Computed values

## Al₃B₅N₈ (P3m1, #156)
LDA results
remark: doubtful: it includes the strain energy of another functional's geometry
E_f: -1.0 eV per atom

## Pt3NiSi4 (Pmc21)
SevenNet-l3i5 (machine-learned potential) results
E_f: -0.6 eV per atom

## KPbCl3 (Pm-3m)
WC results
remark: doubtful: it includes the strain energy of another functional's geometry
E_f: -1.4 eV per atom

## lanthanum lead niobium oxide (LaPb₂NbO₆) (Amm2, #38)
PBEsol results
E_f: -2.3 eV per atom

## Ag5Cl3I2 (Immm)
PBE results
remark: doubtful: it includes the strain energy of another functional's geometry
E_f: -0.4 eV per atom

## TaW4GeSi9 (I4mm)
vdW-DF-cx results
remark: doubtful: it includes the strain energy of another functional's geometry
E_f: -0.3 eV per atom

## CsCdAs₃O₆ (R3, #146)
r2SCAN+D3(BJ) results
remark: doubtful: it includes the strain energy of another functional's geometry
E_f: -1.3 eV per atom

## potassium lutetium tin oxide (KLuSn₂O₆) (P4/mmm, #123)
r2SCAN results
remark: doubtful: it includes the strain energy of another functional's geometry
E_f: -2.3 eV per atom

## Ti2SiN4 (I-42d)
PBE results
E_f: -1.2 eV per atom

## CoCuAl2 (P4/mmm)
LDA results
remark: doubtful: it includes the strain energy of another functional's geometry
E_f: -0.4 eV per atom

## TaSbO5 (Pmc21)
LDA results
remark: doubtful: it includes the strain energy of another functional's geometry
E_f: -2.3 eV per atom

## L10 NiFe (P4/mmm, #123)
MACE-MPA-0 (machine-learned potential) results
E_f: -0.1 eV per atom

## WCo₃ intermetallic (Pmmm, #47), spins ferromagnetic
r2SCAN results
remark: doubtful: it includes the strain energy of another functional's geometry
E_f: 0.2 eV per atom

## Sb₂AlP₃ (P3m1, #156)
r2SCAN+rVV10 results
remark: doubtful: it includes the strain energy of another functional's geometry
E_f: 0.0 eV per atom

## PbTiO₂S (Pmm2, #25)
SevenNet-l3i5 (machine-learned potential) results
E_f: -1.8 eV per atom

## baddeleyite-type TaNO
PBEsol results
E_f: -2.1 eV per atom